Simulation summary

trigonal YLiOTe [No. 156] by GGA-PBE → volume 22 Å³/atom
orthorhombic ordered Sn0.5Si0.5O2 [No. 65], -1% biaxial strain in the (010) plane by SevenNet-l3i5 (machine-learned potential) → volume 10 Å³/atom
tetragonal Y3Sn6N11 [No. 100] by GGA-PBEsol → volume 16 Å³/atom
tetragonal SrPbSn2Se6 [No. 123] by GGA-PBEsol → volume 29 Å³/atom
cubic MoSi [No. 198] by GGA-PBE → volume 15 Å³/atom
orthorhombic YRe2Fe10 [No. 71] by GGA-PBE → volume 13 Å³/atom
tetragonal ordered Ga0.125Al0.875As [No. 115], +1% biaxial strain in the (001) plane by GGA-PBEsol → volume 23 Å³/atom
trigonal TaReS2Se2 [No. 156] by rev-vdW-DF2 → volume 20 Å³/atom
monoclinic HfPdSe4 [No. 10], +2% biaxial strain in the (100) plane by rev-vdW-DF2 → volume 23 Å³/atom
trigonal ordered Mg0.75Zn0.25O [No. 156] by rigid-ion Morse (force field) → volume 12 Å³/atom
Al2PAs [P-4m2], +1% uniaxial strain along [110] by GGA-PBE → volume 22 Å³/atom
orthorhombic In2TeP [No. 74] by DFT-LDA → volume 26 Å³/atom
Hf3Ge2 [P4/mbm] by r²SCAN → volume 19 Å³/atom
monoclinic InTaCl8 [No. 3], -0.75% biaxial strain in the (010) plane by PBE+D3(BJ) → volume 28 Å³/atom
monoclinic ordered Si0.5Ge0.125Sn0.375 [No. 8], +1.2% biaxial strain in the (001) plane by r²SCAN → volume 26 Å³/atom
orthorhombic ordered IrGe0.5Si0.5 [No. 31] by GGA-PBEsol → volume 15 Å³/atom